Calculated properties

Q: What does rev-vdW-DF2 give for HCO adsorbed on Mo(110) precovered with 2.7 CH2CHCH2 per nm² (1.12 nm² cell)?
A: The shortest bond from adsorbate C to surface Mo is 2.15 Å, the shortest bond from adsorbate O to surface Mo is 2.09 Å, the C-H bond length within the adsorbate is 1.11 Å and the C-O bond length within the adsorbate is 1.43 Å.